DFT results

DFT (PBEsol) run on stannite-type Cu2CdSiTe4 finished: atomic volume = 27.2 Å³/atom